With HSE06, we obtain for an Al6 Cu2 Ni1 Pt1(010) slab (space group Cm, #8) (film 4.1 angstroms in thickness) a work function φ of 4.7 eV.
With HSE06, we obtain for a neutral Hf vacancy defect (VHf) in Al3 Cr1 Ge2 Hf3 (space group P31m, #157) (27-atom host supercell, chemical potentials taken from the elemental phases) (remark: doubtful: it includes the strain energy of another functional's geometry) a defect formation enthalpy ΔHf of 0.7 eV.